r2SCAN+D3(BJ) predicts that an atomically thin sheet of WSSe in Pnnm (1L) has a mean distance to the nearest neighbour of 2.445 Å, a height between the outermost atoms of 3.434 Å, a lattice constant a of 3.236 Å and a lattice constant b of 5.593 Å.